First-principles data

## amorphous TiO2 with 4.1×10¹⁴ OH/cm², reaction O-H* + Hf(NMe2)4 → O-Hf(NMe2)3* + HNMe2 (Hf(NMe2)4 = tetrakis(dimethylamido)hafnium) at a full inhibitor layer of butanethiol (bound by BuSH + OH* → C4H9S* + H2O; 2.7 per nm²), less one molecule per cell,, 1.46 nm² cell, gas at 10 Pa
transition-state theory on rev-vdW-DF2//r2SCAN+rVV10 results
remark: not checked against measurements; from a constrained structure, not a true saddle; one patch of a glass that a learned potential made; the true top may be higher; with estimated vibrations
log10 of the net turnover frequency in s⁻¹ at 150 °C, neglecting competing reactions: 4.1
log10 of the net turnover frequency in s⁻¹ at 250 °C, neglecting competing reactions: 4.1
log10 of the net turnover frequency in s⁻¹ at 350 °C, neglecting competing reactions: 3.7

## amorphous SiO2 with 4.1×10¹⁴ OH/cm², reaction O-[C3H9Si]* + Ru(EtCp)2 → O-Ru(EtCp)* + [C3H9Si]EtCp (Ru(EtCp)2 = bis(ethylcyclopentadienyl)ruthenium) at a full inhibitor layer of (dimethylamino)trimethylsilane (bound by SiMe3(NMe2) + H* → SiC3H9* + C2H7N; 2.8 per nm²), 1.45 nm² cell, gas at 10 Pa
transition-state theory on r2SCAN+rVV10 results
remark: not checked against measurements; from a constrained structure, not a true saddle; one patch of a glass that a learned potential made; the final products' energy is unknown; the slab has a lower form; with estimated vibrations
log10 of the net turnover frequency in s⁻¹ at 150 °C, neglecting competing reactions: -54.6
log10 of the net turnover frequency in s⁻¹ at 250 °C, neglecting competing reactions: -44.8
log10 of the net turnover frequency in s⁻¹ at 350 °C, neglecting competing reactions: -38.1

## clean W(110), reaction MoF6 → MoF6* (between the inhibitors) at a full inhibitor layer of acetylacetone (enol) (bound by Hacac → C5H7O2* + ½ H2; 2.7 per nm²), 1.48 nm² cell, gas at 10 Pa
transition-state theory on optB88-vdW//r2SCAN+rVV10 results
remark: not checked against measurements; each molecule is taken to wait as the bound ion; from a constrained structure, not a true saddle; the adsorbed precursor is ionized, so this holds only at about one per cell; the inhibitors move aside, over an unknown barrier; the product can fall back, so it assumes a further step that takes 1 s; the top may be a constrained point on the way into the layer; with estimated vibrations
log10 of the net turnover frequency in s⁻¹ at 250 °C, neglecting competing reactions: -0.5
log10 of the net turnover frequency in s⁻¹ at 400 °C, neglecting competing reactions: -2.6
log10 of the net turnover frequency in s⁻¹ at 550 °C, neglecting competing reactions: -4.4

## amorphous HfO2 with 6.7×10¹⁴ OH/cm², reaction Ru(tmm)(CO)3 → Ru(tmm)(CO)2* + CO (Ru(tmm)(CO)3 = tricarbonyl(trimethylenemethane)ruthenium) at a full inhibitor layer of acetic acid (bound by AcOH + OH* → C2H3O2* + H2O; 6.7 per nm²), less one molecule per cell,, 1.19 nm² cell, gas at 10 Pa
transition-state theory on optB88-vdW//r2SCAN+rVV10 results
remark: not checked against measurements; a surface atom is drawn up, over an unknown barrier; from a constrained structure, not a true saddle; one patch of a glass that a learned potential made; the final products' energy is unknown; with estimated vibrations
log10 of the net turnover frequency in s⁻¹ at 150 °C, neglecting competing reactions: -47.9
log10 of the net turnover frequency in s⁻¹ at 250 °C, neglecting competing reactions: -38.8
log10 of the net turnover frequency in s⁻¹ at 350 °C, neglecting competing reactions: -32.7

## amorphous Si3N4 with surface densities of 4.3 NH2 and 4.3 NH per nm², reaction N-H* + SiH3Cl → N-SiH2Cl* + H2, 1.16 nm² cell, gas at 10 Pa
transition-state theory on HSE06-D3(BJ)//r2SCAN+rVV10 results
remark: r2SCAN+rVV10 missed its lab check on sticking probabilities; its edge-sharing tetrahedra may be unusually reactive; one patch of a glass that a learned potential made; other bonds change too; the slab has a lower form; with estimated vibrations
log10 of the net turnover frequency in s⁻¹ at 150 °C, neglecting competing reactions: -6.5
log10 of the net turnover frequency in s⁻¹ at 250 °C, neglecting competing reactions: -5.2
log10 of the net turnover frequency in s⁻¹ at 350 °C, neglecting competing reactions: -4.3
log10 of the net turnover frequency in s⁻¹ at 450 °C, neglecting competing reactions: -3.7

## Si(100)-2×1:H, with a single H on every dimer atom, reaction [C4H10O3P]* + Ru(tmm)(CO)3 → [C4H10O3P]Ru(tmm)(CO)2* + CO (Ru(tmm)(CO)3 = tricarbonyl(trimethylenemethane)ruthenium) at a full inhibitor layer of butylphosphonic acid (bound by BuPO3H2 + H* → PC4H10O3* + H2; 5.1 per nm²), 1.18 nm² cell, gas at 10 Pa
transition-state theory on r2SCAN+rVV10 results
remark: not checked against measurements; from a constrained structure, not a true saddle; the final products' energy is unknown; with estimated vibrations
log10 of the net turnover frequency in s⁻¹ at 150 °C, neglecting competing reactions: -64.7
log10 of the net turnover frequency in s⁻¹ at 250 °C, neglecting competing reactions: -52.2
log10 of the net turnover frequency in s⁻¹ at 350 °C, neglecting competing reactions: -43.7

## clean Ru(0001), reaction Ru(EtCp)(dmpd) → C14H19Ru* + H* (by C-H scission; Ru(EtCp)(dmpd) = (2,4-dimethylpentadienyl)(ethylcyclopentadienyl)ruthenium) at a full inhibitor layer of bis(dimethylamino)dimethylsilane (bound by SiMe2(NMe2)2 → SiC6H17N2* + ½ H2; 1.9 per nm²), less one molecule per cell,, 1.57 nm² cell, gas at 10 Pa
transition-state theory on optB88-vdW//r2SCAN+rVV10 results
remark: not checked against measurements; an unconfirmed saddle; assumes that the H is carried off; with estimated vibrations
log10 of the net turnover frequency in s⁻¹ at 150 °C, neglecting competing reactions: 4.2
log10 of the net turnover frequency in s⁻¹ at 250 °C, neglecting competing reactions: 4.1
log10 of the net turnover frequency in s⁻¹ at 350 °C, neglecting competing reactions: 4.1

## bare Cu(100), reaction Hf(NEtMe)4 → Hf(NEtMe)3* + NEtMe* (Hf(NEtMe)4 = tetrakis(ethylmethylamido)hafnium), 1.01 nm² cell, gas at 10 Pa
transition-state theory on optB88-vdW//r2SCAN+rVV10 results
remark: r2SCAN+rVV10 missed its lab check on sticking probabilities; crowded by its periodic images; the product can fall back, so it assumes a further step that takes 1 s
log10 of the net turnover frequency in s⁻¹ at 150 °C, neglecting competing reactions: 3.9
log10 of the net turnover frequency in s⁻¹ at 250 °C, neglecting competing reactions: 2.0
log10 of the net turnover frequency in s⁻¹ at 350 °C, neglecting competing reactions: -1.1
log10 of the net turnover frequency in s⁻¹ at 450 °C, neglecting competing reactions: -3.4